Calculated properties

Cs3Rb2AtO6 (C2/m) | r²SCAN | nearest neighbours (At–O): 2.02 Å | nearest neighbours (Rb–O): 2.90 Å | nearest neighbours (Cs–O): 2.94 Å
Rh3IrAl4 (Pmmm) | r²SCAN | states at the Fermi level per eV per atom of its element (Rh 4d): 0.36 | states at the Fermi level per eV per atom of its element (Ir 5d): 0.21 | states at the Fermi level per eV per atom of its element (Al 3p): 0.12